Calculated properties

NbWS4 (P-6m2) by GGA-PBE → density of states within about 0.2 eV of the Fermi energy 0.420 states/eV per atom
LiInSe2 (Pna21) by GGA-PBEsol → volume per atom 25.9 Å^3/atom